- m-HfO2(001) on a-SiO2, O vacancy (charge 0; 3.5 Å into the amorphous SiO2 from the interface; nearest its centre are Si at 1.4 Å, Si at 1.6 Å and O at 2.3 Å) in a stack: PBEsol on HSE06 geometries (remark: atoms' shifts narrowly missed their lab check; one small model of the interface) defect-induced initial-state O 1s CLS of a single atom at 3.9 Å from the centre of the defect -0.04 eV, defect-induced initial-state Si 2p binding-energy shift averaged over 2 atoms 4.1 Å from the defect center -0.04 eV, defect-induced initial-state O 1s CLS of a single atom at 4.1 Å from the centre of the defect 0.05 eV, defect-induced initial-state O 1s CLS of a single atom at 4.3 Å from the centre of the defect 0.02 eV
- SiO2 on the polar faces of 4H-SiC (model 4), C dangling bond (backed by three Si) (charge 0; spin moment 1 μB; 0.9 Å into the 4H-SiC from the interface at the C face (000-1) of 4H-SiC; nearest its centre are C at 0.0 Å, Si at 1.9 Å and Si at 1.9 Å) in a stack: PBEsol on HSE06 geometries (remark: atoms' shifts narrowly missed their lab check; one small model of the interface) defect-induced initial-state O 1s CLS of a single atom at 3.5 Å from the centre of the defect -0.03 eV, defect-induced initial-state Si 2p binding-energy shift averaged over 2 atoms 3.6 Å from the defect center 0.01 eV
- SiO2 on Si(001) under 1.5% biaxial tension, Si dangling bond (backed by two Si and one O) (charge +1; 1.0 Å into the Si from the interface; nearest its centre are Si at 0.0 Å, O at 1.6 Å and Si at 2.3 Å) in a stack: PBEsol on HSE06 geometries (remark: atoms' shifts narrowly missed their lab check; one small model of the interface) defect-induced ΔE_B(O 1s) (initial state, one atom 3.9 Å from the defect center, higher of 2 distinct values there) 0.51 eV, defect-induced initial-state O 1s CLS of a single atom at 4.0 Å from the centre of the defect 0.31 eV, defect-induced initial-state Si 2p CLS of a single atom at 4.1 Å from the centre of the defect 0.34 eV